First-principles data

Ga3ZnCa [I4mm], (100) slab, film thickness 4.1 Å by PET-MAD-S 1.6 (machine-learned potential) => surface energy γ 0.92 J m-2
CuNaF3 [Pnma], (001) slab, film thickness 10.7 Å by GGA-PBEsol (remark: doubtful: the cells may differ in a second way, such as a distortion that only some of them made, so their differences needn't come from the stated change) => surface energy γ 0.36 J m-2
BiSc2S [R-3m], (11-20) slab, film thickness 7.6 Å by rev-vdW-DF2 (remark: doubtful: it includes the strain energy of another functional's geometry) => surface energy γ 0.99 J m-2
CuAu [Pm-3m], (110) slab, film thickness 8.6 Å by r²SCAN => surface energy γ 1.14 J m-2